Within LAK, the strontium osmium ruthenium oxide SrOsRuO6 [P312] (remark: doubtful: it includes the strain energy of another functional's geometry) is found to have a formation energy from the elements of -1.70 eV atom⁻¹. Nb3TiCN2 [Imm2] was studied in HSE06, where its formation energy from the elements equals -1.04 eV atom⁻¹. the barium calcium zinc antimonide BaCaZnSb2 [Cmc2_1] was studied in SCAN (remark: doubtful: it includes the strain energy of another functional's geometry), where its formation energy from the elements equals -0.96 eV atom⁻¹. Within MS0, the beryllium zinc cadmium selenide BeZnCd4Se6 [Cm] is found to have a formation energy from the elements of -0.66 eV atom⁻¹.